Compound & Space group & System & Theory & Result \\
\hline
Nb$_{2}$Ru$_{3}$Ge$_{2}$ & R3m & - & DFT-r2SCAN & elastic constant (C11) 366 GPa; elastic constant (C12) 160 GPa; elastic constant (C13) 154 GPa; elastic constant (C33) 345 GPa; elastic constant (C44) 84.7 GPa; elastic constant (C14) -5.4 GPa \\
Co$_{7}$Ir & Fm$\bar{3}$m & 193Ir Mössbauer spectrum & DFT-r2SCAN & isomer shift against Ir metal (Ir) 1.13 mm/s; quadrupole splitting (Ir) 0.00 mm/s \\